First-principles data

transition-state theory on optB88-vdW//r2SCAN+rVV10 predicts that the reaction O-H* + EtI → O-C2H5* + HI (EtI = iodoethane) on methylated amorphous SiO₂ as a model for SiOCH, with 2.8 Si–CH₃ nm⁻² and 1.4 OH nm⁻² (1.45 nm² slab cell, gas phase at 10 Pa) (remark: not checked against measurements; one patch of a glass that a learned potential made; the slab may have a lower form) has a Arrhenius activation energy of desorption of the gaseous product (250 °C) of 0.25 eV and a log10 of the rate constant of desorption of the gaseous product in s⁻¹ (250 °C) of 12.7.
transition-state theory on r2SCAN+rVV10 predicts that the reaction O-H* + HfCp2Me2 → O-Hf(C5H5)2Me* + CH4 (HfCp2Me2 = bis(cyclopentadienyl)dimethylhafnium) on amorphous HfO₂ with 6.7 OH/nm² (1.19 nm² slab cell, gas phase at 10 Pa) (remark: not checked against measurements; one patch of a glass that a learned potential made) has a Arrhenius activation energy of desorption of the gaseous product (250 °C) of 0.20 eV, a log10 of the prefactor of desorption of the gaseous product in s⁻¹ (250 °C) of 12.9 and a log10 of the rate constant of desorption of the gaseous product in s⁻¹ (250 °C) of 11.0.
transition-state theory on ωB97M-V//r2SCAN+rVV10 gives the reaction O-H* + Ru(EtCp)(NC4H4) → O-Ru(EtCp)* + pyrrole (Ru(EtCp)(NC4H4) = (ethylcyclopentadienyl)(pyrrolyl)ruthenium) on β-Si3N4(0001) with 6.0 OH and 6.0 NH per nm² (1.50 nm² cell, gas at 10 Pa) (remark: not checked against measurements; the slab has a lower form) a Arrhenius activation energy of desorption of the gaseous product (250 °C) of 1.04 eV and a log10 of the rate constant of desorption of the gaseous product in s⁻¹ (250 °C) of 7.7.
transition-state theory on r2SCAN+rVV10 predicts that the reaction O-H* + Ru(EtCp)2 → O-Ru(EtCp)* + EtCpH (Ru(EtCp)2 = bis(ethylcyclopentadienyl)ruthenium) on amorphous TiO₂ with 4.1 OH/nm² (1.46 nm² slab cell, gas phase at 10 Pa) (remark: not checked against measurements; one patch of a glass that a learned potential made) has a Arrhenius activation energy of desorption of the gaseous product (250 °C) of 1.28 eV, a log10 of the prefactor of desorption of the gaseous product in s⁻¹ (250 °C) of 18.3 and a log10 of the rate constant of desorption of the gaseous product in s⁻¹ (250 °C) of 5.9.
transition-state theory on optB88-vdW//r2SCAN+rVV10 gives the reaction O-H* + B2H6 → O-B2H5* + H2 on amorphous Al₂O₃ with 7.2 OH/nm² (1.11 nm² slab cell, gas phase at 10 Pa) (remark: not checked against measurements; one patch of a glass that a learned potential made; other bonds change too; the slab has a lower form) a Arrhenius activation energy of desorption of the gaseous product (250 °C) of 0.03 eV and a log10 of the rate constant of desorption of the gaseous product in s⁻¹ (250 °C) of 12.8.